Calculated properties

When C7H3F2As (space group P21/m) (at 4 GPa) is calculated with HSE12s, the computed band gap is 2.5 eV.

When Mg2ScMoO6 (space group C2/m) is calculated with MACE-MPA-0 (machine-learned potential), the lowest optical phonon at the zone centre (negative if imaginary) is -75.69 cm⁻¹.

When CuCdHgGaS4 (space group I-4) is calculated with r2SCAN, the density is 5.427 g/cm³, the mean distance to the nearest neighbour is 2.368 Å, the lattice constant a is 5.551 Å, the lattice constant c is 11.41 Å and the mean distance from the S site to its 4 nearest neighbours is 2.431 Å.

We ran r2SCAN on Fe2PdNi6 (space group C2/m) and found that its formation energy is -0.1 eV per atom.

When B1 InP (+2.4% uniaxial strain along [110], other dimensions held) is calculated with r2SCAN, the mean distance to the nearest neighbour is 2.747 Å, the shortest distance from In to its first shell of neighbours is 2.747 Å and the longest distance from In to its first shell of neighbours is 2.781 Å.

We ran PBEsol on TaNbVN3 (space group P3m1) and found that its volume is 10 Å³ per atom.

When S (space group P21/c) is calculated with r²SCAN+D4, the computed smallest direct gap is 2.607 eV.

We ran PBEsol on V7Co (space group Pm-3) (on the lattice of Ta7Co) and found that its density of states within about 0.2 eV of the Fermi level is 1.734 states/eV per atom.

When LaCoGe (space group I41md) is calculated with PBEsol, the formation energy is -0.6 eV per atom.

When NbCu3Al (space group Cmcm) (-0.75% uniaxial strain along [001]) is calculated with r2SCAN, the lattice constant a is 4.144 Å, the lattice constant b is 15.70 Å, the lattice constant c is 4.128 Å, the density is 7.679 g/cm³, the mean distance to the nearest neighbour is 2.559 Å and the shortest distance from Nb to its first shell of neighbours is 2.627 Å.

When PdAg (space group Pmmn) is calculated with HSE06, the volume is 16 Å³ per atom.

We ran PET-OMAD-S+D3(BJ) (machine-learned potential) on Ca2WSeO8 (space group P2/c) (+2.25% uniaxial strain along [100]) and found that its volume is 12 Å³ per atom.

When body-centered cubic V (+0.75% uniaxial strain along [111]) is calculated with PBEsol, the density of states within about 0.2 eV of the Fermi level is 1.745 states/eV per atom, the mean Fermi velocity is 4.054 10⁵ m/s, the energy relative to the unstrained cell is -0.019 meV/atom and the uniaxial stress, positive in tension is 0.276 GPa.

When Mg2RuAl (space group P63/mmc) is calculated with PBEsol+DMFT, the computed band gap is 0.0 eV.

When Ta3Pt4 (space group I4/mmm) is calculated with r2SCAN, the lattice constant a is 3.368 Å, the lattice constant c is 20.39 Å, the density is 19.00 g/cm³ and the mean distance to the nearest neighbour is 2.720 Å.

When CuCdGe2As4 (space group I-4) (+1.2% biaxial strain in the (001) plane) is calculated with HSE06 (remark: doubtful: the average over energy may be far from the value at the Fermi level itself, and can even change the other way), the density of states within about 0.2 eV of the Fermi level is 0.419 states/eV per atom.

We ran r2SCAN on Fe3Al4 (space group I4/mmm) and found that its density of states within about 0.2 eV of the Fermi level is 0.582 states/eV per atom, its spin polarisation near the Fermi level is -39.13 % and its largest spin moment on one atom is 2.463 μB.

When Hf2NbSb (space group P4/mmm) is calculated with PBEsol, the lowest optical phonon at the zone centre (negative if imaginary) is 99.38 cm⁻¹.

When LiHg2InSe2S2 (space group P-4) (+2% biaxial strain in the (001) plane) is calculated with r2SCAN, the hole mass (harmonic mean over directions) is 0.351 m_e, the energy relative to the unstrained cell is 2.515 meV/atom and the mean in-plane stress, positive in tension is 0.831 GPa.

We ran HSE06+D3 on C6H6In2F2O4 (space group P-1) (at 0.5 GPa) and found that its electron effective mass is 0.92 electron masses.

When BeZnSi2P4 (space group Ama2) is calculated with PET-MAD-S 1.6 (machine-learned potential), the bulk modulus is 85 GPa.

When WCl6 (space group R-3) (at 6 GPa) is calculated with DD-RSH-CAM, the computed band gap is 2.5 eV.

We ran HSE06+D3 on C7H4Cl2O (space group P21) (-1.5% biaxial strain in the (001) plane) and found that its computed smallest direct gap is 3.811 eV, its energy relative to the unstrained cell is 0.397 meV/atom and its mean in-plane stress, positive in tension is -0.184 GPa.

When HIrS2 (space group Pmn21) is calculated with LDA, the hole mass (harmonic mean over directions) is 0.237 m_e.